DFT results

1. unsupported (010) nanosheet comprising 6 cationic layers of m-HfO<sub>2</sub> (P21/c), H<sub>2</sub>O coverage of 2 per 26 Å² on each side: r²SCAN+rVV10 (remark: not checked against measurements) surface stress along the cell's 5.09 Å edge (positive if tensile) 0.21 N/m, surface stress perpendicular to the cell's 5.09 Å edge (positive if tensile) -1.85 N/m, magnitude of the shear surface stress along the cell's 5.09 Å edge 0.77 N/m